Simulation summary

When substitutional defect Si_Se in an unsupported 2H-WSe$_{2}$ sheet one monolayer thick is calculated with HSE06 hybrid DFT (remark: such values missed their lab check), the transition level ε(0/-) measured from the VBM is 1.04 eV, the transition level ε(0/-) measured down from the CBM is 1.03 eV, the ε(0/-1) − E$_{vac}$ is -4.43 eV, the transition level ε(-/2-) measured from the VBM is 2.43 eV, the transition level ε(-/2-) measured down from the CBM is -0.35 eV and the ε(-1/-2) − E$_{vac}$ is -3.05 eV. We ran r2SCAN meta-GGA on Cr$_{\mathrm{Si}}$ in zincblende Si$_{0.5}$Ge$_{0.5}$ (F$\bar{4}$3m) (ordered phase of the alloy, minimum-energy defect configuration at each q) (remark: not checked against measurements) and found that its transition level ε(0/-) measured from the VBM is 0.60 eV, its pressure coefficient of ε(0/-1) − E$_{V}$ is 3 meV/GPa and its pressure coefficient of the energy separation from the (0/-1) level up to the CBM is -21 meV/GPa. When the V$_{\mathrm{N}}$-Si$_{\mathrm{N}}$ complex in β-N$_{4}$Si$_{3}$ (first N site 3-coordinate by Si, mean 1.74 Å, second N site 3-coordinate by Si, mean 1.74 Å, spin-only moments 0 μB (charge 0) and 1 μB (charge -1), charge 0 in a higher-lying local minimum) is calculated with HISS (remark: one charge is never the lowest (negative U); this method missed its lab check), the transition level ε(0/-) measured from the VBM is 3.45 eV and the transition level ε(0/-) measured down from the CBM is 3.18 eV. We ran r2SCAN+rVV10 with HSE06 band edges on Sn$_{\mathrm{As}}$ in monoclinic As$_{2}$Te$_{3}$ (4i Wyckoff site, 6 Te neighbours, mean distance 2.87 Å) (remark: spin-orbit coupling matters here, and is left out; a charge may not be stable; this method missed its lab check) and found that its transition level ε(+/0) measured from the VBM is 0.43 eV, its transition level ε(+/0) measured down from the CBM is 0.34 eV, its transition level ε(0/-) measured from the VBM is 0.49 eV and its transition level ε(0/-) measured down from the CBM is 0.27 eV. We ran dielectric-dependent range-separated hybrid r2SCAN on Mo vacancy next to an selenium vacancy in free-standing monolayer 2H-MoSe$_{2}$ (remark: such values missed their lab check) and found that its transition level ε(+/0) measured from the VBM is 0.47 eV, its transition level ε(+/0) measured down from the CBM is 1.97 eV, its ε(+1/0) − E$_{vac}$ is -5.52 eV, its transition level ε(0/-) measured from the VBM is 1.24 eV, its transition level ε(0/-) measured down from the CBM is 1.19 eV and its ε(0/-1) − E$_{vac}$ is -4.74 eV. When a vacancy of Se in free-standing monolayer PdSe2 (pentagonal) is calculated with r2SCAN+rVV10 + SOC (remark: such values missed their lab check), the transition level ε(-/2-) measured from the VBM is 2.10 eV, the transition level ε(-/2-) measured down from the CBM is -0.49 eV and the ε(-1/-2) − E$_{vac}$ is -3.51 eV. We ran r2SCAN meta-GGA on Mg$_{\mathrm{Hf}}$ in ordered Hf$_{0.5}$Zr$_{0.5}$O$_{2}$ (Pc) (overall spin moment 0 μB when the defect charge is 0, 1 μB when it is -1) (remark: the same atoms are lower as another defect; one charge is never the lowest (negative U); this method missed its lab check) and found that its transition level ε(0/-) measured from the VBM is 0.71 eV and its transition level ε(0/-) measured down from the CBM is 3.76 eV. When the V$_{\mathrm{C}}$-As$_{\mathrm{Si}}$ complex in 4H-CSi (P6$_{3}$mc) (most stable geometry for each charge state) is calculated with r2SCAN meta-GGA (remark: not checked against measurements), the transition level ε(0/-) measured from the VBM is 2.05 eV, the pressure coefficient of ε(0/-1) − E$_{V}$ is -1 meV/GPa and the pressure coefficient of the energy separation from the (0/-1) level up to the CBM is 3 meV/GPa. When Cu$_{\mathrm{Sr}}$ in cubic O$_{3}$SrTi is calculated with G₀W₀@r2SCAN + r2SCAN relaxation energies (remark: less sure for a partly filled d or f shell; the host's gap is unsure; not converged with the cell's size; not checked against measurements), the transition level ε(+/0) measured from the VBM is 1.06 eV. When interstitial Na in AlSb (F-43m) is calculated with DD-RSH-CAM + a hydrogenic model with r2SCAN's band mass (remark: a lower state may be missing; spin-orbit coupling matters here, and is left out; this method missed its lab check), the transition level ε(+/0) measured from the VBM is 1.76 eV and the transition level ε(+/0) measured down from the CBM is 0.03 eV. When the O$_{\mathrm{N}}$-Ge$_{\mathrm{Al}}$ complex in wurtzite AlN (most stable geometry for each charge state) is calculated with r2SCAN meta-GGA (remark: not checked against measurements), the transition level ε(0/2-) measured from the VBM is 4.77 eV, the pressure coefficient of ε(0/-2) − E$_{V}$ is 24 meV/GPa and the pressure coefficient of the energy separation from the (0/-2) level up to the CBM is 19 meV/GPa. We ran G₀W₀@r2SCAN + r2SCAN+rVV10 relaxation energies on C$_{\mathrm{i}}$ in greenockite (CdS) (remark: a lower state may be missing; a charge may not be stable; an unsure finite-size correction; not converged with the cell's size; not checked against measurements) and found that its transition level ε(4+/3+) measured from the VBM is 0.46 eV. When Ti$_{\mathrm{Hf}}$ in HfO$_{2}$ (Pca2$_{1}$) is calculated with G₀W₀@r2SCAN + r2SCAN relaxation energies (remark: less sure for a partly filled d or f shell; the host's gap may be too narrow; not converged with the cell's size; not checked against measurements), the transition level ε(0/-) measured from the VBM is 3.89 eV. When Tc$_{\mathrm{C}}$ in C (Fd$\bar{3}$m) (most stable geometry for each charge state) is calculated with DD-r2SCAN, the transition level ε(+/0) measured from the VBM is 1.41 eV, the pressure coefficient of ε(+1/0) − E$_{V}$ is -1 meV/GPa and the pressure coefficient of the energy separation from the (+1/0) level up to the CBM is 6 meV/GPa. We ran dielectric-dependent range-separated hybrid r2SCAN on titanium ad-atom on a free-standing GaS sheet one layer thick (remark: such values missed their lab check) and found that its transition level ε(2+/+) measured from the VBM is 1.10 eV, its transition level ε(2+/+) measured down from the CBM is 3.20 eV, its ε(+2/+1) − E$_{vac}$ is -6.24 eV, its transition level ε(+/0) measured from the VBM is 2.27 eV, its transition level ε(+/0) measured down from the CBM is 2.02 eV and its ε(+1/0) − E$_{vac}$ is -5.06 eV. When Cu$_{\mathrm{i}}$ in polar orthorhombic O$_{2}$Zr is calculated with DD-RSH-CAM (remark: a lower state may be missing; the carriers may be the host's own; less sure for a partly filled d or f shell; this method missed its lab check), the transition level ε(3+/2+) measured from the VBM is 0.33 eV, the transition level ε(3+/2+) measured down from the CBM is 6.14 eV, the transition level ε(2+/+) measured from the VBM is 3.60 eV, the transition level ε(2+/+) measured down from the CBM is 2.87 eV, the transition level ε(+/-) measured from the VBM is 5.28 eV and the transition level ε(+/-) measured down from the CBM is 1.19 eV. We ran HSE06 hybrid DFT on Zn$_{\mathrm{Cu}}$ in Cu$_{2}$O (Pn$\bar{3}$m) (remark: spin-orbit coupling matters here, and is left out; this method missed its lab check) and found that its transition level ε(+/0) measured from the VBM is 1.37 eV and its transition level ε(+/0) measured down from the CBM is 0.66 eV. When interstitial O in rutile MgF2 (P42/mnm) is calculated with DD-RSH-CAM (remark: a lower state may be missing; the carriers may be the host's own; a charge may not be stable; the host's gap may be too wide; this method missed its lab check), the transition level ε(2+/+) measured from the VBM is 1.86 eV and the transition level ε(2+/+) measured down from the CBM is 12.34 eV. We ran r2SCAN with HSE06 band edges on Ge$_{\mathrm{Ca}}$ in cubic CaF$_{2}$ (remark: a charge may not be stable; an unsure finite-size correction; the host's gap may be too narrow) and found that its transition level ε(3-/4-) measured from the VBM is 9.19 eV and its transition level ε(3-/4-) measured down from the CBM is 0.26 eV. When Pt$_{\mathrm{i}}$ in zincblende AsGa is calculated with HSE06 hybrid DFT (remark: a lower state may be missing; spin-orbit coupling matters here, and is left out; a charge may not be stable; less sure for a partly filled d or f shell; this method missed its lab check), the transition level ε(2+/+) measured from the VBM is 0.01 eV, the transition level ε(2+/+) measured down from the CBM is 1.34 eV, the transition level ε(+/0) measured from the VBM is 0.15 eV and the transition level ε(+/0) measured down from the CBM is 1.21 eV. When the N dopant at the O site of amorphous Ga-Zn-O with cation ratio Ga:Zn = 1:2 (first shell of the O site before the defect is introduced: Ga at 1.82 Å, Zn at 1.92 and 1.99 Å) is calculated with r2SCAN meta-GGA (remark: a learned potential made the glass; not checked against measurements, and a related check on crystals missed; one site in one model), the transition level ε(+/-) measured from the VBM is 0.42 eV. When Ce$_{\mathrm{Ta}}$ in B-O$_{5}$Ta$_{2}$ (C2/c) is calculated with HSE06 hybrid DFT (remark: less sure for a partly filled d or f shell; the host's gap is unsure; not checked against measurements), the transition level ε(+/-) measured from the VBM is 1.03 eV, the transition level ε(+/-) measured down from the CBM is 3.73 eV, the transition level ε(-/2-) measured from the VBM is 3.71 eV and the transition level ε(-/2-) measured down from the CBM is 1.05 eV. We ran r2SCAN+rVV10 on chlorine ad-atom on a free-standing GaSe sheet one layer thick (remark: such values missed their lab check) and found that its transition level ε(+/0) measured from the VBM is 1.11 eV, its transition level ε(+/0) measured down from the CBM is 1.48 eV, its ε(+1/0) − E$_{vac}$ is -4.98 eV, its transition level ε(0/-) measured from the VBM is 1.39 eV, its transition level ε(0/-) measured down from the CBM is 1.20 eV and its ε(0/-1) − E$_{vac}$ is -4.69 eV. We ran DD-PBE0 on r2SCAN geometries on amorphous Al$_{2}$O$_{3}$ with one added Sb atom (ground-state site in each structural model, averaged over models) (remark: not checked against measurements; a learned potential made the glass) and found that its transition level ε(3+/+) measured from the VBM is 3.67 eV and its transition level ε(+/-) measured from the VBM is 4.79 eV.